[DFT-LDA] MgCd2Hg2Te5 (space group R3m), (11-20) surface, 6.9 Å film: valence band maximum below the vacuum level = 5.29 eV
[PET-OMAD-S (machine-learned potential)] Sc4IrZn3 (space group P4/mmm), W_Sc center, sublattice concentration 1/16: energy of substitution = 2.42 eV